First-principles data

We ran DFT-PBE on K₂Cd₃Pb (P6₃/mmc) and found that its density is 5.40 g/cm³, its energy above competing phases is 29 meV/atom, its cohesive energy is 1.28 eV/atom and its states at Fermi level is 0.61 per eV per atom.

We ran r²SCAN+rVV10 on KZnBi (P4/nmm) and found that its density is 5.79 g/cm³, its energy above competing phases is 19 meV/atom, its cohesive energy is 2.06 eV/atom and its states at Fermi level is 0.153 per eV per atom.

We ran DFT (r2SCAN) on Lu₆Co₂₃ (Fm-3m) and found that its density is 10.16 g/cm³, its energy above competing phases is -20 meV/atom, its cohesive energy is 4.80 eV/atom and its states at Fermi level is 0.71 per eV per atom.

When GdRuSi2 (P21/m) is calculated with DFT (r2SCAN), the density is 7.32 g/cm³, the energy above competing phases is -19 meV/atom, the cohesive energy is 5.79 eV/atom and the states at Fermi level is 0.38 per eV per atom.

When CaNi(CN)2 (P21/m) is calculated with r²SCAN+rVV10, the density is 2.81 g/cm³, the energy above competing phases is 304 meV/atom and the cohesive energy is 5.76 eV/atom.

We ran r²SCAN+rVV10 on Bi₂MnO₃F₃ (Cc) and found that its density is 8.05 g/cm³, its energy above competing phases is 41 meV/atom and its cohesive energy is 4.35 eV/atom.

We ran r²SCAN+U on NaCrO₂(SO₄) (Ama2) and found that its density is 2.77 g/cm³.

When Ca₂AcRuO₆ (P2₁) is calculated with DFT (r2SCAN), the density is 6.16 g/cm³, the energy above competing phases is -30 meV/atom and the cohesive energy is 5.81 eV/atom.

When Pb₂PdF₆ (Cmce) is calculated with DFT (r2SCAN), the density is 7.21 g/cm³, the energy above competing phases is -2 meV/atom and the cohesive energy is 3.85 eV/atom.

When La₂BiI (P6₃/mmc) is calculated with DFT-PBE, the density is 6.95 g/cm³, the energy above competing phases is 60 meV/atom, the cohesive energy is 4.13 eV/atom and the states at Fermi level is 0.55 per eV per atom.

We ran DFT (r2SCAN) on sodium dihydrogen phosphide (I-4) and found that its density is 1.16 g/cm³ and its cohesive energy is 2.53 eV/atom.

We ran DFT (r2SCAN) on Ba2YTaO6 (I4/m) and found that its density is 7.05 g/cm³, its energy above competing phases is -85 meV/atom and its cohesive energy is 6.80 eV/atom.

We ran DFT-PBE on Cu2TiAl (Fm-3m) and found that its density is 6.10 g/cm³, its energy above competing phases is -57 meV/atom, its cohesive energy is 4.25 eV/atom and its states at Fermi level is 0.44 per eV per atom.

We ran r²SCAN+rVV10 on Hg₈O₅Br₂ (P1) and found that its density is 10.05 g/cm³ and its cohesive energy is 1.91 eV/atom.

We ran r²SCAN+U on KCo₂F₆ (Imma) and found that its density is 3.34 g/cm³ and its energy above competing phases is 42 meV/atom.

When Rb₃TaTe₄ (Cmc2₁) is calculated with DFT-PBE, the density is 4.33 g/cm³, the energy above competing phases is -65 meV/atom and the cohesive energy is 3.31 eV/atom.